Calculated properties

According to the study of doping limits (r²SCAN, against HSE06's band edges), NaDyW2O8 (space group P2/c) has a p-type doping limit relative to the valence band maximum of 2.13 eV and a CBM energy minus n-type Fermi-level pinning energy of 0.46 eV. At the the study of doping limits (r²SCAN+rVV10, against HSE06's band edges) level, HfTeSe4 (space group P2/m) shows a p-type doping limit relative to the valence band maximum of -0.22 eV. At the the study of doping limits (r²SCAN, against HSE06's band edges) level, ScB3O6 (space group Ibam) shows a p-type doping limit relative to the valence band maximum of 1.23 eV and a CBM energy minus n-type Fermi-level pinning energy of 0.96 eV. At the the study of doping limits (r²SCAN, against HSE06's band edges) level, GeSeS (space group I2_12_12_1) shows a p-type doping limit relative to the valence band maximum of 0.16 eV, a CBM energy minus n-type Fermi-level pinning energy of 0.24 eV and a lower of the n-type and p-type doping limits of 0.16 eV. At the the study of doping limits (r²SCAN+rVV10, against HSE06's band edges) level, Ag2BeSnS4 (space group I-4) shows a p-type doping limit relative to the valence band maximum of 0.21 eV and a CBM energy minus n-type Fermi-level pinning energy of 0.44 eV. According to the study of doping limits (r²SCAN+rVV10, against HSE06's band edges), ZrS3 (space group P2_1/m) has a p-type doping limit relative to the valence band maximum of -0.39 eV, a CBM energy minus n-type Fermi-level pinning energy of -0.71 eV and a larger of the n-type and p-type doping limits of -0.39 eV. According to the study of doping limits (r²SCAN, against HSE06's band edges), Ca12Ga14O33 (space group I-4) has a p-type doping limit relative to the valence band maximum of 1.37 eV. According to the study of doping limits (r²SCAN, against HSE06's band edges), CdAl4As4S (space group Cm) has a p-type doping limit relative to the valence band maximum of 0.42 eV, a CBM energy minus n-type Fermi-level pinning energy of 0.79 eV and a larger of the n-type and p-type doping limits of 0.79 eV. At the the study of doping limits (r²SCAN+rVV10, against HSE06's band edges) level, Sm2O2Te (space group I4/mmm) shows a p-type doping limit relative to the valence band maximum of -0.48 eV. According to the study of doping limits (r²SCAN+rVV10, against HSE06's band edges), SrGeN2 (space group P21/c) has a p-type doping limit relative to the valence band maximum of 1.16 eV. According to the study of doping limits (r²SCAN, against HSE06's band edges), Sr2(O2)F2 (space group C2/m) has a p-type doping limit relative to the valence band maximum of -0.12 eV, a CBM energy minus n-type Fermi-level pinning energy of 3.63 eV and a lower of the n-type and p-type doping limits of -0.12 eV. According to the study of doping limits (r²SCAN, against HSE06's band edges), YInS3 (space group Pnma) has a p-type doping limit relative to the valence band maximum of 0.13 eV and a CBM energy minus n-type Fermi-level pinning energy of 0.267 eV. According to the study of doping limits (r²SCAN, against HSE06's band edges), K2O2 (space group Cmce) has a p-type doping limit relative to the valence band maximum of -0.18 eV. According to the study of doping limits (r²SCAN, against HSE06's band edges), Ba2CaSeO6 (space group Fm-3m) has a p-type doping limit relative to the valence band maximum of 0.89 eV and a CBM energy minus n-type Fermi-level pinning energy of 1.54 eV. According to the study of doping limits (r²SCAN, against HSE06's band edges), HgInPSe (space group R3m) has a p-type doping limit relative to the valence band maximum of 0.98 eV. According to the study of doping limits (r²SCAN+rVV10, against HSE06's band edges), CaLa2Te4 (space group P2/m) has a p-type doping limit relative to the valence band maximum of 0.87 eV and a CBM energy minus n-type Fermi-level pinning energy of -0.48 eV. According to the study of doping limits (r²SCAN, against HSE06's band edges), wurtz-stannite AgCd2GaS4 has a p-type doping limit relative to the valence band maximum of 0.70 eV and a CBM energy minus n-type Fermi-level pinning energy of 0.25 eV. According to the study of doping limits (r²SCAN+rVV10, against HSE06's band edges), kesterite AgCuZnSnSe4 has a p-type doping limit relative to the valence band maximum of 0.17 eV and a CBM energy minus n-type Fermi-level pinning energy of 0.29 eV. At the the study of doping limits (r²SCAN+rVV10, against HSE06's band edges) level, scheelite SrWO4 (space group I4_1/a) shows a p-type doping limit relative to the valence band maximum of 0.98 eV. According to the study of doping limits (r²SCAN+rVV10, against HSE06's band edges), Cs2Te2 (space group Pbam) has a p-type doping limit relative to the valence band maximum of -0.67 eV. At the the study of doping limits (r²SCAN, against HSE06's band edges) level, Ga2SiTe (space group P-4m2) shows a p-type doping limit relative to the valence band maximum of 0.19 eV, a CBM energy minus n-type Fermi-level pinning energy of -0.18 eV and a larger of the n-type and p-type doping limits of 0.19 eV. According to the study of doping limits (r²SCAN, against HSE06's band edges), Zn2SeS (space group I-42d) has a p-type doping limit relative to the valence band maximum of -0.40 eV, a CBM energy minus n-type Fermi-level pinning energy of -0.02 eV and a lower of the n-type and p-type doping limits of -0.40 eV. At the the study of doping limits (r²SCAN, against HSE06's band edges) level, V2WO8 (space group Cm) shows a p-type doping limit relative to the valence band maximum of 2.14 eV. At the the study of doping limits (r²SCAN, against HSE06's band edges) level, ZnTe (space group F-43m) shows a p-type doping limit relative to the valence band maximum of -0.57 eV, a CBM energy minus n-type Fermi-level pinning energy of 0.37 eV and a lower of the n-type and p-type doping limits of -0.57 eV.